Task: estimate the r2SCAN meta-GGA result for the (101) surface of HoMoC2 in Pnma.
Answer: H adsorption energy (r2SCAN) -1.16 eV, energy of adsorption of OH (r²SCAN meta-GGA) -2.877 eV and difference in adsorption energy (H minus OH) at the r2SCAN level 1.71 eV